First-principles data

crystal  symmetry  system  functional  result
MoFeRh6  #123  -  r2SCAN meta-GGA  N_4d(EF) of Mo in states/(eV·Mo atom) 0.61; N_3d(EF) of Fe in states/(eV·Fe atom) 0.35; N_4d(EF) of Rh in states/(eV·Rh atom) 0.61
CaRuIrAs2  #119  99Ru Mössbauer spectrum  r2SCAN meta-GGA  Ru Mössbauer shift δ (w.r.t. Ru metal) -0.61 mm/s; e²qQ for Ru 0.03 mm/s; principal EFG component Vzz at the Ru site 0.38 ×10²¹ V/m²; ηQ(Ru) 0.00